Relaxed structures from a DFT study of Au on Ga's site at the Ga core of the 90° Shockley partial in GaAs (F-43m)

They can include metastable forms and reference structures, such as a clean host or a free molecule. Learned potentials proposed many of the starting structures, and made any amorphous part.

The defect in the dipole's cell (As288AuGa287), relaxed in r2SCAN:
576
Lattice="19.6274 -19.6999 0.0151 21.968 19.6999 -0.0305 0 0 16.0337" pbc="T T T"
As 10.981 -10.259 0.02
As 17.972 -10.252 0.006
Ga 20.293 -9.438 0.002
As 20.322 -6.978 0.007
As 27.198 -6.984 0.002
Ga 8.607 -6.154 0.029
Ga 22.639 -6.154 0.003
Ga 29.502 -6.197 0.021
Ga 15.697 -6.137 0.001
As 8.521 -3.708 0.043
As 22.757 -3.693 0.003
As 29.558 -3.74 0.014
Ga 3.826 -2.877 0.002
Ga 18.178 -2.868 0.002
Ga 25.076 -2.863 -0.005
As 3.529 -0.417 0.012
As 18.508 -0.422 -0.001
As 35.453 2.827 -0.001
As 21.136 2.868 -0.001
As 14.371 3.005 0.011
Ga 23.467 3.704 -0.005
Ga 16.65 3.756 0.012
As 30.603 6.1 0.03
As 16.715 6.191 0.012
As 23.579 6.158 -0.001
Ga 12.139 6.991 -0.013
Ga 19.007 6.993 0.002
Ga 25.91 6.97 0.002
Ga 32.941 6.954 -0.003
As 12.134 9.421 -0.008
As 19.025 9.439 0.005
As 25.945 9.429 -0.002
Ga 14.43 10.21 0.03
Ga 28.272 10.249 0.01
Ga 21.322 10.264 -0.005
As 21.283 12.72 -0.011
As 28.248 12.711 -0.008
Ga 16.688 13.466 -0.009
Ga 23.587 13.541 -0.015
As 23.482 15.998 -0.028
Ga 18.851 16.798 -0.025
Ga 7.906 0.384 0.134
Ga 30.587 3.616 0.084
As 14.403 12.649 0.07
Ga 31.869 -3.014 0.215
Ga 13.882 0.625 0.295
As 32.427 -0.625 0.721
Ga 11.659 0.631 1.363
As 34.722 -0.615 1.736
As 12.244 -3.576 1.869
Ga 24.314 0.425 1.934
Ga 39.293 0.43 1.95
As 10.976 2.952 1.912
Ga 6.5 3.746 1.938
As 21.987 19.275 1.947
As 16.999 -16.817 1.999
Ga 19.309 -15.99 1.997
As 19.181 -13.537 2.002
As 26.049 -13.511 1.979
Ga 14.477 -12.744 2.012
Ga 21.49 -12.725 1.994
As 14.467 -10.261 2.008
As 21.444 -10.267 2.001
As 28.302 -10.246 1.994
Ga 30.613 -9.503 2.006
Ga 9.821 -9.407 2.034
Ga 16.803 -9.432 2.012
Ga 23.744 -9.438 2.001
As 30.603 -7.076 2.01
As 16.836 -6.963 2.02
As 23.766 -6.983 2.005
As 9.836 -6.921 2.027
Ga 19.174 -6.153 2.012
Ga 26.069 -6.171 2.003
Ga 12.179 -6.059 1.951
As 5.025 -3.683 2.022
As 19.296 -3.692 2.019
As 26.159 -3.714 2.001
Ga 35.103 -3.034 2.006
Ga 21.633 -2.859 2.004
Ga 28.464 -2.931 2.014
Ga 14.684 -2.811 1.989
As 28.783 -0.474 1.95
As 21.956 -0.411 1.986
Ga 17.496 0.41 2.042
As 4.248 2.861 1.986
As 17.72 2.867 2.013
As 24.633 2.871 1.989
Ga 34.162 3.572 2.005
Ga 20.021 3.697 2.009
Ga 27.007 3.666 1.998
Ga 13.219 3.832 1.982
As 27.088 6.134 2
As 34.105 6.071 1.992
As 13.274 6.249 2.009
As 20.129 6.152 2.006
Ga 29.437 6.937 2.04
Ga 8.698 7.026 1.957
Ga 15.578 6.99 2.016
Ga 22.436 6.985 2.004
As 15.583 9.425 2.029
As 22.472 9.442 2.001
As 29.464 9.422 2.014
Ga 17.872 10.243 2.009
Ga 24.786 10.266 2
As 17.832 12.69 2.007
As 24.761 12.726 1.993
Ga 20.118 13.525 1.994
Ga 27.08 13.557 1.998
As 20.008 15.978 1.979
Ga 22.29 16.815 1.971
Ga 32.888 -6.3 2.117
Ga 7.346 -2.812 2.071
As 15.208 -0.401 2.077
Ga 4.65 0.41 2.051
As 31.711 2.77 2.137
As 32.851 -3.869 2.239
As 7.019 -0.361 2.245
Ga 31.03 0.397 2.452
As 11.759 -0.362 3.666
Ga 11.186 -2.754 3.923
As 38.084 -0.429 3.894
Ga 27.635 0.405 3.905
Ga 35.7 0.415 3.87
Ga 9.858 3.81 3.934
As 9.846 6.241 3.947
As 20.446 -16.828 4.007
Ga 22.738 -16 4.007
As 15.683 -13.542 4.01
As 22.623 -13.549 4.005
Ga 18.009 -12.72 4.006
Ga 24.912 -12.725 3.999
As 10.986 -10.273 4.03
As 17.973 -10.259 4.011
As 24.865 -10.277 4.004
Ga 27.155 -9.47 4.001
Ga 13.307 -9.391 4.008
Ga 20.294 -9.444 4.007
As 20.323 -6.985 4.011
As 27.153 -7.038 4.008
As 13.324 -6.902 3.992
Ga 29.463 -6.331 4.013
Ga 22.636 -6.155 4.007
Ga 15.679 -6.111 4.026
Ga 8.674 -6.014 4.029
As 29.455 -3.917 4.002
As 36.235 -3.767 4.028
As 22.75 -3.698 4.007
As 15.773 -3.644 4.042
As 8.7 -3.507 4.035
Ga 3.781 -2.886 4.011
Ga 18.155 -2.851 4.025
Ga 25.065 -2.874 4.001
As 3.43 -0.433 3.991
As 25.333 -0.421 3.978
Ga 1.121 0.416 3.978
Ga 20.863 0.418 4.03
As 28.146 2.826 4.026
As 14.289 2.87 3.965
As 21.155 2.869 4.008
As 35.426 2.857 3.99
As 7.579 2.999 3.973
Ga 16.582 3.684 4.009
Ga 23.485 3.701 3.999
Ga 37.768 3.7 3.969
As 16.682 6.139 4.016
As 23.596 6.161 4.002
Ga 32.945 6.936 4.008
Ga 12.136 7.022 4.009
Ga 18.981 6.96 4.009
Ga 25.926 6.984 4.002
As 12.128 9.448 4.013
As 19.01 9.412 4.008
As 25.97 9.452 4
Ga 14.438 10.196 4.041
Ga 21.307 10.247 4.005
Ga 28.301 10.293 4.009
As 21.269 12.703 3.998
As 28.306 12.776 3.997
Ga 16.687 13.482 4.018
Ga 23.571 13.527 3.993
As 23.452 15.98 3.98
Ga 18.851 16.818 3.974
As 18.514 -0.408 4.089
Ga 14.056 0.395 4.067
Ga 30.57 3.608 4.132
As 30.598 6.092 4.072
As 14.421 12.625 4.08
Ga 31.665 -3.042 4.243
Ga 8.071 0.613 4.294
As 31.149 -0.638 4.771
Ga 10.3 0.605 5.345
As 28.845 -0.622 5.763
As 34.783 -0.479 5.921
Ga 39.243 0.417 5.915
As 10.945 2.927 5.91
As 21.958 19.278 5.941
As 16.967 -16.825 6.01
Ga 19.282 -15.998 6.013
As 19.166 -13.543 6.016
As 26.045 -13.504 6.017
Ga 14.515 -12.701 6.017
Ga 21.475 -12.727 6.014
As 21.432 -10.27 6.015
As 28.306 -10.252 6.002
As 14.487 -10.232 6.01
Ga 30.607 -9.478 6.031
Ga 9.819 -9.402 6.029
Ga 16.819 -9.424 6.017
Ga 23.733 -9.444 6.006
As 16.85 -6.963 6.018
As 23.751 -6.993 6.013
As 30.601 -7.049 6.039
As 9.827 -6.912 6.03
Ga 19.184 -6.153 6.018
Ga 26.054 -6.199 6.013
Ga 12.17 -6.052 6.014
As 26.12 -3.753 6.013
As 4.995 -3.709 6.007
As 19.305 -3.696 6.02
As 12.219 -3.564 6.018
Ga 28.42 -3.025 5.987
Ga 21.642 -2.865 6.016
Ga 35.079 -2.943 6.016
Ga 7.3 -2.818 6.01
As 21.966 -0.417 6.033
Ga 4.459 0.405 6.025
Ga 24.289 0.436 6.006
As 4.238 2.871 5.998
As 17.697 2.862 6.017
As 24.615 2.88 6.013
Ga 13.234 3.715 5.976
Ga 20.012 3.684 6.009
Ga 26.973 3.695 6.003
Ga 34.243 3.687 6.035
Ga 6.501 3.754 6.001
As 20.123 6.143 6.011
As 34.162 6.148 6.01
As 13.258 6.165 5.995
As 27.076 6.155 6.014
Ga 8.705 7.011 5.963
Ga 15.554 6.959 6.021
Ga 22.433 6.972 6.005
Ga 29.421 6.966 6.048
As 15.573 9.401 6.041
As 22.467 9.43 6.006
As 29.457 9.442 6.021
Ga 17.867 10.219 6.012
Ga 24.782 10.251 6.003
As 17.835 12.665 6.009
As 24.748 12.709 5.996
Ga 20.113 13.525 5.999
Ga 27.064 13.538 5.993
As 19.999 15.982 5.984
Ga 22.28 16.819 5.981
Ga 32.897 -6.288 6.093
Ga 14.629 -2.781 6.067
As 6.735 -0.411 6.061
Ga 17.311 0.418 6.086
As 31.913 2.823 6.149
As 32.866 -3.855 6.171
As 14.917 -0.331 6.222
Ga 32.554 0.442 6.455
As 10.155 -0.387 7.642
Ga 10.799 -2.768 7.923
As 25.497 -0.421 7.943
Ga 27.892 0.417 7.899
Ga 35.935 0.389 7.88
Ga 9.865 3.784 7.915
As 20.444 -16.828 8.017
Ga 22.743 -16.003 8.023
As 15.686 -13.532 8.025
As 22.631 -13.544 8.016
Ga 18.009 -12.712 8.026
Ga 24.911 -12.677 8.009
As 10.983 -10.26 8.036
As 17.972 -10.252 8.025
As 24.879 -10.233 8.012
Ga 13.313 -9.41 8.019
Ga 20.293 -9.438 8.023
Ga 27.181 -9.43 8.005
As 20.322 -6.978 8.026
As 27.199 -6.983 8.017
As 13.345 -6.933 8.003
Ga 22.639 -6.154 8.021
Ga 29.503 -6.196 8.036
Ga 8.591 -6.123 8.03
Ga 15.696 -6.135 8.026
As 36.226 -3.793 8.003
As 8.493 -3.669 8.03
As 15.811 -3.677 8.031
As 22.757 -3.694 8.022
As 29.56 -3.739 8.029
Ga 3.795 -2.88 8.018
Ga 18.172 -2.869 8.03
Ga 25.076 -2.863 8.013
As 3.407 -0.432 8.043
As 38.231 -0.437 7.961
Ga 1.085 0.409 8.011
Ga 20.822 0.418 8.019
As 35.452 2.825 8.018
As 7.634 2.869 7.969
As 21.132 2.866 8.021
As 28.185 2.854 7.983
As 14.363 2.992 8.008
Ga 16.642 3.746 8.019
Ga 23.465 3.703 8.015
Ga 37.765 3.71 8
As 30.604 6.1 8.046
As 9.839 6.216 7.959
As 16.71 6.182 8.024
As 23.578 6.157 8.016
Ga 12.138 6.987 7.992
Ga 19.002 6.986 8.016
Ga 25.909 6.97 8.019
Ga 32.943 6.953 8.014
As 12.133 9.417 8.004
As 19.021 9.433 8.019
As 25.944 9.429 8.014
Ga 14.429 10.208 8.044
Ga 21.317 10.258 8.01
Ga 28.271 10.252 8.024
As 21.274 12.712 8.004
As 28.242 12.714 8.006
Ga 16.687 13.465 8.007
Ga 23.576 13.533 8
As 23.46 15.987 7.986
Ga 18.849 16.798 7.993
As 18.49 -0.422 8.051
Ga 7.851 0.379 8.057
Ga 30.589 3.616 8.1
As 14.402 12.647 8.086
Ga 31.871 -3.013 8.231
Ga 13.845 0.616 8.305
As 32.431 -0.625 8.738
Ga 11.579 0.645 9.313
As 34.724 -0.615 9.756
As 12.203 -3.542 9.902
As 10.993 2.982 9.897
As 16.993 -16.818 10.023
Ga 19.302 -15.991 10.025
As 19.18 -13.538 10.025
As 26.052 -13.506 9.994
Ga 14.476 -12.745 10.031
Ga 21.488 -12.723 10.023
As 14.467 -10.261 10.027
As 21.444 -10.266 10.023
As 28.307 -10.246 10.004
Ga 30.616 -9.501 10.018
Ga 9.817 -9.399 10.042
Ga 16.803 -9.434 10.032
Ga 23.744 -9.436 10.022
As 30.605 -7.074 10.025
As 16.836 -6.965 10.041
As 23.768 -6.983 10.023
As 9.824 -6.911 10.027
Ga 19.174 -6.155 10.032
Ga 26.071 -6.172 10.019
Ga 12.163 -6.034 9.973
As 4.998 -3.704 10.028
As 19.296 -3.694 10.041
As 26.162 -3.716 10.017
Ga 35.105 -3.034 10.024
Ga 21.634 -2.861 10.023
Ga 28.466 -2.932 10.03
Ga 7.294 -2.789 10.046
Ga 14.648 -2.809 10.016
As 28.786 -0.475 9.966
As 21.958 -0.413 10.009
Ga 4.614 0.393 10.013
Ga 24.315 0.425 9.953
Ga 39.284 0.429 9.985
As 4.274 2.857 9.999
As 17.7 2.864 10.032
As 24.632 2.87 10.007
Ga 34.161 3.572 10.023
Ga 6.535 3.749 9.958
Ga 20.007 3.691 10.028
Ga 27.006 3.666 10.015
Ga 13.232 3.847 9.973
As 20.12 6.146 10.023
As 27.087 6.133 10.016
As 34.105 6.071 10.01
As 13.28 6.261 10.018
Ga 8.705 7.023 9.958
Ga 15.583 6.994 10.027
Ga 22.428 6.978 10.021
As 15.586 9.428 10.043
As 22.464 9.434 10.017
As 29.462 9.422 10.028
Ga 17.874 10.243 10.025
Ga 24.778 10.256 10.016
As 17.832 12.69 10.023
As 24.748 12.713 10.008
Ga 20.116 13.523 10.011
Ga 27.064 13.544 10.012
As 20.005 15.976 9.997
Ga 22.285 16.813 9.992
As 21.971 19.271 9.997
Ga 32.89 -6.298 10.132
As 15.113 -0.391 10.137
Ga 17.429 0.41 10.083
Ga 29.436 6.937 10.055
As 6.95 -0.361 10.159
As 31.711 2.77 10.154
As 32.852 -3.868 10.256
Ga 31.032 0.397 10.468
As 11.493 -0.292 11.694
Ga 11.092 -2.729 11.949
As 38.082 -0.428 11.926
Ga 27.64 0.404 11.92
Ga 35.698 0.415 11.894
As 7.73 3.045 11.931
Ga 9.949 3.895 11.924
As 20.464 -16.83 12.025
Ga 22.765 -16.014 12.019
As 22.635 -13.559 12.024
As 15.683 -13.544 12.029
Ga 18.008 -12.721 12.027
Ga 24.923 -12.728 12.017
As 10.982 -10.268 12.041
As 17.974 -10.262 12.029
As 24.869 -10.279 12.022
Ga 27.16 -9.474 12.015
Ga 13.303 -9.387 12.022
Ga 20.294 -9.445 12.027
As 20.326 -6.987 12.029
As 27.156 -7.041 12.023
As 13.317 -6.896 12.003
Ga 29.465 -6.332 12.029
Ga 22.639 -6.157 12.025
Ga 15.674 -6.11 12.043
Ga 8.658 -6.029 12.029
As 29.457 -3.917 12.019
As 36.239 -3.762 12.047
As 22.755 -3.701 12.023
As 8.648 -3.536 12.022
Ga 3.788 -2.894 12.024
Ga 18.146 -2.853 12.041
Ga 25.068 -2.876 12.017
As 3.475 -0.437 12.013
As 25.339 -0.423 11.992
Ga 1.154 0.414 12.01
Ga 20.851 0.417 12.044
As 28.147 2.826 12.042
As 14.259 2.887 11.982
As 21.147 2.867 12.025
As 35.424 2.857 12.01
Ga 16.568 3.681 12.029
Ga 23.48 3.698 12.015
Ga 37.765 3.698 11.99
As 16.675 6.138 12.034
As 23.59 6.157 12.018
As 9.882 6.305 11.96
Ga 32.943 6.94 12.023
Ga 18.976 6.957 12.026
Ga 25.922 6.978 12.018
Ga 12.168 7.06 12.023
As 19.008 9.411 12.025
As 25.963 9.444 12.016
As 12.144 9.478 12.028
Ga 21.305 10.245 12.022
Ga 28.295 10.283 12.023
As 21.268 12.701 12.015
As 28.295 12.76 12.008
Ga 16.693 13.49 12.036
Ga 23.57 13.524 12.01
As 23.456 15.978 11.998
Ga 18.855 16.82 11.994
As 15.762 -3.643 12.056
As 18.495 -0.409 12.103
Ga 13.889 0.432 12.101
Ga 30.57 3.609 12.148
As 30.597 6.093 12.088
Ga 14.453 10.213 12.057
As 14.428 12.638 12.097
Ga 31.666 -3.042 12.26
Au 8.042 0.598 12.266
As 31.15 -0.638 12.787
Ga 10.227 0.718 13.571
As 28.846 -0.622 13.779
As 34.777 -0.479 13.94
Ga 39.261 0.42 13.939
As 16.975 -16.824 14.026
Ga 19.293 -16.002 14.024
As 19.171 -13.545 14.032
As 26.066 -13.524 14.025
Ga 14.513 -12.702 14.032
Ga 21.483 -12.733 14.027
As 21.436 -10.274 14.032
As 14.485 -10.234 14.022
As 28.311 -10.247 14.021
Ga 9.816 -9.403 14.044
Ga 16.818 -9.425 14.031
Ga 23.736 -9.447 14.024
As 16.851 -6.965 14.029
As 23.754 -6.996 14.031
As 9.82 -6.915 14.038
Ga 19.185 -6.155 14.032
Ga 26.057 -6.202 14.029
Ga 12.161 -6.051 14.023
As 26.122 -3.755 14.03
As 4.995 -3.734 14.023
As 19.308 -3.699 14.03
As 12.201 -3.559 14.012
Ga 28.421 -3.026 14.004
Ga 21.644 -2.867 14.029
Ga 35.078 -2.942 14.034
As 21.974 -0.42 14.037
Ga 4.623 0.384 13.998
Ga 24.294 0.436 14.016
As 4.303 2.85 13.992
As 17.686 2.862 14.035
As 24.616 2.879 14.027
As 10.948 3.021 13.953
Ga 6.576 3.722 13.964
Ga 13.26 3.742 14.015
Ga 20.005 3.683 14.025
Ga 26.973 3.694 14.019
As 20.118 6.142 14.029
As 13.263 6.187 14.018
As 27.075 6.154 14.03
As 34.159 6.15 14.025
Ga 8.714 7.018 13.982
Ga 15.562 6.97 14.042
Ga 22.429 6.969 14.022
As 22.464 9.426 14.023
As 29.455 9.44 14.037
Ga 17.872 10.224 14.031
Ga 24.779 10.244 14.02
As 17.84 12.67 14.027
As 24.744 12.7 14.013
Ga 20.118 13.529 14.018
Ga 27.061 13.518 14.008
As 20.008 15.986 14.003
Ga 22.293 16.82 14.001
As 21.987 19.28 13.969
Ga 30.612 -9.474 14.05
As 30.603 -7.046 14.058
Ga 32.899 -6.286 14.111
Ga 7.327 -2.925 14.052
Ga 14.613 -2.777 14.076
Ga 17.281 0.42 14.089
Ga 34.24 3.689 14.052
Ga 29.42 6.965 14.065
As 15.578 9.41 14.059
As 32.866 -3.853 14.189
As 6.927 -0.523 14.157
As 14.868 -0.321 14.214
As 31.911 2.824 14.167
Ga 32.55 0.443 14.474
As 10.189 -0.405 15.782
Ga 10.822 -2.805 15.947
Ga 27.891 0.417 15.916
Ga 35.933 0.391 15.894
As 20.466 -16.83 16.022
Ga 22.769 -16.017 16.008
As 22.642 -13.555 16.025
As 15.686 -13.532 16.039
Ga 18.01 -12.713 16.038
Ga 24.922 -12.69 16.015
As 24.883 -10.243 16.027
Ga 13.313 -9.415 16.03
Ga 27.182 -9.431 16.024
As 13.348 -6.941 16.006
As 36.228 -3.793 16.02
As 15.816 -3.679 16.028
As 25.496 -0.421 15.958
As 38.229 -0.438 15.971
Ga 1.162 0.412 16.016
Ga 20.834 0.42 16.017
As 7.641 2.861 15.999
As 28.184 2.854 16
Ga 37.768 3.711 16.014
Ga 9.863 3.808 15.978
As 9.836 6.234 15.993
